Crystal  Case  Theory  Remark  Orders of magnitude by which uptake on Ru(0001) is faster than on Ta2O5 at 150 °C
clean Ru(0001) surface versus an a-Ta2O5 surface with 4.7 OH groups per nm²  initial uptake of tricarbonyl(trimethylenemethane)ruthenium after the inhibitor bis(dimethylamino)dimethylsilane (100 Pa; a full layer wherever it stays), partial pressure of the precursor: 10 Pa  transition-state theory on r2SCAN+rVV10 (no better than guessing on published processes)  this method missed its lab check on sticking probabilities; first steps on ideal surfaces, not a film's selectivity; one patch of a glass that a learned potential made; the slab has a lower form; this approach missed its lab check on selectivity; uptake on Ru(0001) may be too high  13.2